Zn2Ge4(NH3)4(CH3)4SeS7 (P1)
functional: HSE06 hybrid DFT
theoretical minimum direct energy gap: 3.65 eV
crystallographic density Dx: 1.62 g/cm^3

O6 Os1 Ti2 (P21/c)
functional: r²SCAN+U
theoretical minimum direct energy gap: 0.50 eV

Bi3 O4 (P222)
functional: r²SCAN+rVV10
theoretical minimum direct energy gap: 0.15 eV

TaVO4F2 (P1)
functional: HSE06 hybrid DFT
theoretical minimum direct energy gap: 4.22 eV